MnO (Cmc21, orthorhombic) (-3% (001) biaxial strain) was studied in DFT-HSE06, where its maximum first-shell Mn–neighbour separation r_max equals 2.033 Å and its (001) out-of-plane strain equals 3.163 %.

Within DFT-r2SCAN, Ba6Sr2CaZn3 (Cmm2, orthorhombic) is found to have a ρ of 3.762 g/cm³, a mean distance to the closest neighbouring atom of 3.535 Å, a length of lattice vector a of 5.733 Å, a lattice parameter b of 17.24 Å, a cell parameter along the c axis of 11.04 Å and an average distance from Sr to its 4 nearest neighbors of 3.357 Å.

EuSb2O4I (P4/mmm, tetragonal) was studied in DFT-r2SCAN, where its frequency of the lowest Γ-point optical mode (negative values denote imaginary frequencies) equals 52.71 1/cm.

CoNi3Al2 (P2/m, monoclinic) was studied in optB88-vdW, where its net magnetization equals 0.25 μB per atom.

Within GLLB-SC, AgSnGaF6 (P3) is found to have a calculated band-gap energy of 5.25 eV.

Within DFT-PBEsol, MgRhCu2 (I-4m2) (on the lattice of MgAgCu2) is found to have a ρ(300 K) of 12.1 μΩ-cm.

Within MACE-MPA-0 (machine-learned potential), Ru2PtNi (Pmm2, orthorhombic) (remark: without LO-TO splitting) is found to have a highest phonon wavenumber at q = 0 (without LO–TO splitting) of 186 1/cm.

Within DFT-PBEsol, Cu7Ag (Fm-3m, cubic) is found to have a Poisson's ratio from the Hill-averaged bulk and shear moduli of 0.333, a vL (polycrystal) of 5.008 km s⁻¹, a transverse elastic wave velocity in the polycrystal of 2.506 km s⁻¹ and a Debye temperature from elastic constants of 364.9 K.

Within DFT-r2SCAN, alpha-SnS (Pnma) (-2.25% biaxial strain in the (001) plane, other dimensions held) is found to have a mean distance to the closest neighbouring atom of 2.620 Å, a min. Sn–1NN distance of 2.620 Å and a maximum first-shell Sn–neighbour separation r_max of 2.646 Å.

Within DFT-r2SCAN, WSi3C4 (Amm2) (-1.5% biaxial strain in the (001) plane) (remark: without LO-TO splitting) is found to have a highest phonon wavenumber at q = 0 (without LO–TO splitting) of 862 1/cm.

Within DFT-PBEsol, Ru4As6BiP (Cm, monoclinic) is found to have a B0 of 160 GPa.

VSn2S3Se3 (R3, rhombohedral) was studied in r2SCAN+D3(BJ), where its length of lattice vector a equals 6.409 Å, its cell parameter along the c axis equals 17.51 Å, its ρ equals 4.971 g/cm³, its mean distance to the closest neighbouring atom equals 2.473 Å, its min. Se–1NN distance equals 2.637 Å and its maximum first-shell Se–neighbour separation r_max equals 2.649 Å.